| compound | symmetry | theory | remark | result |
|---|---|---|---|---|
| YFeW2O8 | P-1 | r2SCAN+U | the magnetic order is undecided | magnetic moment 0.25 Bohr magnetons per atom |
| Ba2YMn3O8 | P4/mmm | r2SCAN | the magnetic order is undecided | magnetic moment 0.00 Bohr magnetons per atom |
| sinoite (disilicon dinitride oxide) | - | HSE06 | - | calculated band-gap energy 6.68 eV |
| Cu4Au5 | I4/mmm | r2SCAN | - | magnetic moment 0.00 Bohr magnetons per atom |